Computed values

Formula	Symmetry	System	observed	Theory	Remark	Result
SrIn	Pm-3m, cubic	-	-	r²SCAN	-	density 5.03 g/cm³; energy above competing phases 24 meV/atom; cohesive energy 2.64 eV/atom; states at Fermi level 0.51 per eV per atom
Ge4Te3I2	Cm	-	-	r²SCAN+D4	-	formation energy -0.11 eV per atom
TlSb	Pm-3m, cubic	-	-	r²SCAN+rVV10	-	formation energy 0.19 eV per atom
ScPt2Al	Fm-3m, cubic	-	-	r²SCAN	-	density 11.98 g/cm³; energy above competing phases 80 meV/atom; cohesive energy 5.93 eV/atom; states at Fermi level 0.42 per eV per atom
CdCN2	R-3m, rhombohedral	-	-	r²SCAN	-	electronic permittivity by r2SCAN 4.14
Na2PtI6	P312, trigonal	-	-	r²SCAN+rVV10	-	formation energy -0.66 eV per atom
RbCuCdI6	P2, monoclinic	-	-	r²SCAN+rVV10 with independent particles and HSE06's gap, where absorption reaches 1 per μm	by direct transitions alone, 0.05 eV above the indirect gap	photon energy at which absorption reaches 1 per μm 1.78 eV
Rb2Zn2AsP	P-6m2, hexagonal	-	-	r²SCAN+rVV10 with independent particles and HSE06's gap, where absorption reaches 1 per μm	-	photon energy at which absorption reaches 1 per μm 1.25 eV
CuNiO2	C2/m, monoclinic	-	-	r²SCAN+U	-	computed least direct gap 1.59 eV
K2NiF4-type Ba2ZrS4	-	-	-	HSE06	-	computed least direct gap 1.55 eV; density 4.21 g/cm³
tetragonal Rb2TeBr6	I4/m, tetragonal	-	-	r²SCAN+rVV10	-	magnetic moment 0.00 μB per atom
MgB2C2	Pbcn, orthorhombic	-	-	r²SCAN	-	density 2.45 g/cm³; energy above competing phases 23 meV/atom; cohesive energy 6.07 eV/atom
rhombohedral BiI3	R-3, rhombohedral	-	density = 5.778 g/cm³ (hexagonal, 288 K), cohesive energy = 1.62 eV per atom (heats of formation)	r²SCAN	-	density 5.27 g/cm³; energy above competing phases -130 meV/atom; cohesive energy 2.05 eV/atom
SrGaSi	P-6m2	-	-	r²SCAN	-	share of sunlight that a flat surface absorbs 57 %; plasmonic quality −ε1/ε2 at 555 nm 0.00; reflectance at 555 nm 30 %; transmittance of daylight through a film 10 nm thick 37 %; contrast of the reflectance between polarisations at 555 nm 22 points
Na2BeB2O5	C2	-	-	r²SCAN	-	magnetic moment 0.00 μB per atom
MgHfH4	R-3m, rhombohedral	-	-	PBEsol	-	magnetic moment 0.00 μB per atom
LiNb2N3	Immm	-	-	anisotropic Eliashberg theory in PBEsol	-	superconducting temperature by anisotropic Eliashberg theory 25.6 K
CsTlI3	Cm, monoclinic	-	-	r²SCAN+rVV10	-	volume 47.1 Å³ per atom
Sn3P4O12F6	P-1, triclinic	-	-	r²SCAN+rVV10	-	density 3.47 g/cm³; energy above competing phases 112 meV/atom; cohesive energy 4.89 eV/atom
RbCu4TeS2	P4/mmm	-	-	phonons alone in PBEsol, at 300 K	-	mean free path of electrons at 300 K 11.3 nm
ZrTiN2I2	Pmm2, orthorhombic	-	-	r²SCAN+D4	-	formation energy -1.51 eV per atom
LiMgGa	P-62m, hexagonal	wavelength: 350, thickness: 10	-	PBEsol	-	yellowness b* -2; chroma C* 3; share of sunlight that a flat surface absorbs 29 %; transmittance of daylight through a film 10 nm thick 12 %; width of the hyperbolic range of photon energy 0.00 eV; contrast of the reflectance between polarisations at 350 nm 5 points
PdP2Br6	R-3, rhombohedral	-	-	rev-vdW-DF2	-	magnetic moment 0.00 μB per atom
Au2Ga2Te	I4/mmm, tetragonal	-	-	PBEsol	-	computed band gap 0.00 eV